DFT results

a collision-limit estimate on ωB97M-V//PBE0-D3(BJ) predicts that the gas-phase reaction SnCl3(dmae) → SnCl3 + dmae (dmae: 2-dimethylaminoethoxo) (remark: not checked against measurements) has a common logarithm of an upper bound on the high-pressure-limit rate constant in s⁻¹ at 200 °C of -19.0, a common logarithm of an upper bound on the high-pressure-limit rate constant in s⁻¹ at 300 °C of -12.1 and a common logarithm of an upper bound on the high-pressure-limit rate constant in s⁻¹ at 400 °C of -7.2.
DD-RSH-CAM predicts that a vanadium dopant on a Be site in wurtzite beryllium oxide (space group #186) (remark: less sure for a partly filled d or f shell; the host's gap may be too wide; this method missed its lab check) has an ε(3+/2+) − E_v of 1.19 eV, an E_c − ε(3+/2+) of 10.49 eV, an ε(2+/+) − E_v of 2.63 eV, an E_c − ε(2+/+) of 9.04 eV, an ε(+/0) − E_v of 6.50 eV and an E_c − ε(+/0) of 5.18 eV.
HSE06 on r²SCAN+rVV10 geometries gives the 180° domain wall on the (112̄0) plane in wurtzite AgI (armchair IDB, -3% biaxial strain in the c-plane) (remark: not checked against measurements; the cell's two walls may interact; a lower form on the path isn't counted) a domain wall energy density of 74 mJ/m² and an energy barrier for domain-wall motion by one step, per unit area of 50.6 mJ/m².
CCSD(T)//ωB97X-D3(BJ) predicts that dissociative electron attachment to gas-phase GaF(NH₂) forming NH₂⁻ and GaF (remark: not checked against measurements) has a minimum energy thermochemically required for the reaction at 0 K of 0.47 eV.
LAK on r²SCAN geometries predicts that an In atom (bonded to 5 O; to 6 O without the defect; 2.45 Å from the defect) at an O vacancy holding two H (charge +2; as one H on metal and a hydroxyl; the missing O was bonded to 2 In and 1 Ga; nearest metals Ga at 1.8 Å, In at 2.2 Å, In at 2.4 Å, Ga at 3.4 Å and Zn at 3.5 Å) in amorphous 3:1:2 indium-gallium-zinc oxide (remark: such values missed their lab check, which had only other elements; a learned potential made the glass) has a ¹¹⁵In nuclear quadrupole coupling constant (C_Q) of -209 MHz.
DFT-r2SCAN gives a Ga atom (bonded to 4 O; 3.31 Å from the defect) at an O vacancy (charge +2; the missing O was bonded to 1 In, 1 Ga and 1 Zn; nearest metals Zn at 2.0 Å, Ga at 2.3 Å, In at 2.5 Å, Ga at 3.1 Å and Ga at 3.3 Å) in a-InGaZnO₄ (remark: such values missed their lab check; a learned potential made the glass) a C_Q (e²qQ/h) of ⁷¹Ga of -13.6 MHz and an electric-field-gradient (EFG) asymmetry η of 0.78.
rev-vdW-DF2 gives CH3NC(CH3)NCH2 adsorbed on Al/Sc-terminated Al3Sc(111) (remark: this method missed its lab check) an adsorption energy, with more negative values meaning stronger binding of -3.09 eV and a formation energy taking CH₄(g), NH₃(g) and H₂(g) as reference states of 3.05 eV.
r²SCAN-D4//ωB97X-D3(BJ) gives the ionizing electron–W(CO)₂(PH₃) collision in the gas phase that yields the W(CO)(PH₃) cation, a neutral CO fragment and 2 free electrons (remark: not checked against measurements) a minimum energy thermochemically required for the reaction at 0 K of 9.53 eV.
rev-vdW-DF2 predicts that *CH₃NHCHCH₂ → *CH₃NHCCH₂ + *H over Ru(0001) (remark: this method missed its lab check) has a forward activation barrier from the adsorbed reactant of 0.33 eV and a transition-state energy relative to the gas-phase reactant of -1.77 eV.
DLPNO-CCSD(T)/CBS//B3LYP-D4 plus ωB97M-V/SMD solvation predicts that B–F cleavage of [B(OH)₃-F]⁻(aq) by OH⁻(aq) (1 M etchant, +3 explicit H2O, dissociative route) (remark: this method missed its lab check; the change with temperature is unreliable; continuum solvation is poor at so high a charge) has a log10 of the per-bond transition state theory rate in s⁻¹ at 80 °C in 1 M etchant of 1.4.
HSE06 ΔSCF on r²SCAN+rVV10 geometries predicts that an O atom (bonded to H and C) of intact adsorbed HCOOH on dried amorphous SiO2, with strained, exposed Si and 1.4 free OH per nm² (coverage 0.69 per nm²) (remark: not checked against measurements; one small patch, and a learned potential made the glass; the surface is metastable, as it has a lower form; at best metastable, as a reacted form is lower; less sure, as electrons probably drifted into a level that the hole pulls down) has an O 1s binding energy shift relative to O bonded to H and C in gas-phase HCOOH of 1.96 eV.
rev-vdW-DF2 on r²SCAN+rVV10 geometries gives the reaction Zr-O + H2O → Zr-OH + H-O of one molecule with one Zr-O bond in ZrO₂ (amorphous) (site selected for a low-lying product state, Zr–O distance 1.96 Å, first shell of 6 O for the attacked Zr and 2 Zr for the leaving O, Zr–O–Zr = 146°) (remark: barely checked against measurements; a learned potential made the glass; other bonds change too; probably about 0.2 eV too low, to judge by coupled cluster on molecules; the search is unsure in glasses with a metal; the attacked bond doesn't fully break) an energy of the transition state with respect to the separated reactants (free molecule and glass) of -0.12 eV and a barrier height from the molecule's lowest-energy configuration adjacent to the bond of 0.55 eV.